1. an O vacancy with added N near the interface of amorphous SiO2 on amorphous InGaZnO4, 6.4 Å into the amorphous InGaZnO4 from interface 1: r²SCAN (remark: one site in one model; a metastable level in HSE06; the glass itself may hold the carrier; the same calculation in HSE06 missed its lab check) transition level above valence band of amorphous InGaZnO4 (0/-1) 0.92 eV
2. V_O with added N near the a-Al₂O₃/a-InGaZnO₄ interface, 1.6 Å into the a-InGaZnO₄ from interface 2: HSE (remark: one site in one model; includes a wider rearrangement of the stack; an unsure charge correction; this method missed its lab check) transition level above valence band of amorphous InGaZnO4 (+4/+3) 1.09 eV